Computed values

Calculations on Pb2Sb2O4BrCl [Amm2, No. 38] with HSE06 (remark: doubtful: it includes the strain energy of another functional's geometry) yield a mixing enthalpy with respect to Cmcm PbSbO2Br and Cmcm PbSbO2Cl of 2.441 meV per atom.